First-principles data

surface reaction HCOOH(ads) → HCO(ads) + OH(ads) on CH2CHCHCH2-covered Ru(0001) (2.0 CH2CHCHCH2 per nm²), in-plane cell area 1.02 nm² by r2SCAN+rVV10//rev-vdW-DF2 (remark: the same calculation in rev-vdW-DF2 missed its lab check on clean surfaces' barriers; an adsorbed state may be short-lived) -> reverse activation barrier from the separately adsorbed products 0.90 eV
SiH4* dissociation to SiH3* + H* on I/Mo(321) with 6.3 I atoms/nm², in-plane cell area 1.11 nm² by optB88-vdW//rev-vdW-DF2 (remark: the same calculation in rev-vdW-DF2 missed its lab check on clean surfaces' barriers) -> reverse activation barrier from the separately adsorbed products 1.02 eV, transition-state energy referenced to the vapor-phase reactant -0.83 eV